Computed values

| crystal | symmetry | system | functional | remark | result |
|---|---|---|---|---|---|
| orthorhombic Ag2ZnF5 | Cmcm, no. 63 | (010) slab, 10.8 Å film | SOGGA | - | DOS near E_F (about ±0.2 eV) 0.498 states/eV per atom |
| trigonal IrCo4Ni3 | P3m1, no. 156 | (11-20) slab, 5.1 Å film | HSE12s | doubtful: the cells may be in different spin or electronic states, so their differences needn't come from the stated change | DOS near E_F (about ±0.2 eV) 0.225 states/eV per atom; near-E_F spin polarization 40.08 %; largest atomic spin magnetic moment 2.421 Bohr magnetons |